crystal, case, theory, remark, result
bare (0001)-oriented ruthenium surface, "ordered monolayer of the phosphonic acid C4H11O3P (R-PO(OH)2 → RPO3* + H2, R = butyl), 3.97 × 10¹⁴ molecules/cm², 1 per cell", BEEF-vdW on rev-vdW-DF2 geometries, not checked against measurements, grafting energy per molecule from the vapour onto the ungrafted surface (favourable when negative) -1.69 eV; Φ_bare 5.23 eV
bare (111)-oriented gold surface, "ordered monolayer of the phosphonic acid C12H27O3P (R-PO(OH)2 → RPO3H* + ½ H2, R = dodecyl), 3.92 × 10¹⁴ molecules/cm², 2 per cell", BEEF-vdW on rev-vdW-DF2 geometries, not checked against measurements; without the herringbone reconstruction, grafting energy per molecule from the vapour onto the ungrafted surface (favourable when negative) -0.75 eV; Φ_bare 5.39 eV
bare (100)-oriented copper surface, "ordered monolayer of the carboxylic acid C9H18O2 (R-COOH → RCOO* + ½ H2, R = octyl), 5.26 × 10¹⁴ molecules/cm², 2 per cell", optB88-vdW on rev-vdW-DF2 geometries, not checked against measurements, grafting energy per molecule from the vapour onto the ungrafted surface (favourable when negative) -1.92 eV
bare (0001)-oriented cobalt surface, "ordered monolayer of the alcohol C8H18O (R-OH → RO* + ½ H2, R = octyl), 5.44 × 10¹⁴ molecules/cm², 2 per cell", r2SCAN+rVV10 on rev-vdW-DF2 geometries, not checked against measurements, grafting energy per molecule from the vapour onto the ungrafted surface (favourable when negative) -1.31 eV; Φ_bare 5.13 eV
bare (110)-oriented molybdenum surface, "ordered monolayer of the sulfonic acid C18H38O3S (R-SO3H → RSO3* + ½ H2, R = octadecyl), 4.09 × 10¹⁴ molecules/cm², 2 per cell", rev-vdW-DF2, not checked against measurements, grafting energy per molecule from the vapour onto the ungrafted surface (favourable when negative) -3.90 eV; reaction energy per unit area relative to the uncoated surface and gas-phase molecules (negative = favorable) -16.0 eV/nm²; Φ_bare 4.83 eV
bare TiN(100), "ordered monolayer of the amine C12H27N (R-NH2 → RNH2*, R = dodecyl), 4.48 molecules per nm², 2 per cell", optB88-vdW on rev-vdW-DF2 geometries, not checked against measurements, grafting energy per molecule from the vapour onto the ungrafted surface (favourable when negative) -2.21 eV
OH-covered (0001) face of α-Al2O3 bearing 15.3 bridging OH groups per square nanometre, "ordered monolayer of the silanetriol C11H26O3Si (O-H* + R-Si(OH)3 → O-Si(OH)2R* + H2O, R = undecyl), 5.11 × 10¹⁴ molecules/cm², 1 per cell", r2SCAN+rVV10 on rev-vdW-DF2 geometries, not checked against measurements; the silanes aren't cross-linked, grafting energy per molecule from the vapour onto the ungrafted surface (favourable when negative) -0.82 eV
clean monoclinic WO3(001), "ordered monolayer of the amine C6H7N (R-NH2 → RNH2*, R = phenyl), 1.84 × 10¹⁴ molecules/cm², 1 per cell", BEEF-vdW on rev-vdW-DF2 geometries, not checked against measurements, grafting energy per molecule from the vapour onto the ungrafted surface (favourable when negative) -1.04 eV